Computed values

G₀W₀@HSE06 (with r²SCAN's spin-orbit coupling added) run on CdSiN2 (Pna21), start: HSE06 finished: least direct gap by G0W0 from HSE06 with spin-orbit coupling = 3.97 eV, excess of the least direct gap over the band gap by G0W0 from HSE06 with spin-orbit coupling = 0.56 eV